formula; system; method; remark; thermochemical threshold energy at 0 K [eV]
gas-phase dissociative ionization e⁻ + InCl2(dmp) → InCl(dmp) + Cl⁺ + 2 e⁻; dmp: 3-dimethylaminopropyl; B2GP-PLYP-D3(BJ)//ωB97X-D3(BJ); not checked against measurements; 17.09